r2SCAN+rVV10 gives ordered SnS0.5Se0.5 (space group Pmn21) an atomic volume of 26.0 Å³/atom.
SCAN gives InGaAlP3 (space group Imm2) an atomic volume of 21.9 Å³/atom.